DFT results

When a (2 2 1) slab of orthorhombic Zr4N [Cmce, No. 64] is calculated with GGA-PBEsol, the surface energy is 1.9 J/m2. We ran r²SCAN on a (1 0 1) slab of orthorhombic ErNiGeSi2 [Cmmm, No. 65] (treated as non-magnetic) and found that its surface energy is 1.4 J/m2. When a (1 0 0) slab of monoclinic SrAl4O7 [C2/c, No. 15] is calculated with r2SCAN+rVV10, the surface energy is 1.8 J/m2. When a (1 1 2) slab of tetragonal RbBa4Sb3O [I4/mcm, No. 140] is calculated with r2SCAN+rVV10, the surface energy is 0.5 J/m2.